GeS7Sb4 (space group P-3m1), +1.5% biaxial strain in the (0001) plane by r²SCAN+rVV10 → electron band mass 0.24 m_0
Ta4Cu (space group I4/m) by r²SCAN+rVV10 → volume 16.8 Å³ per atom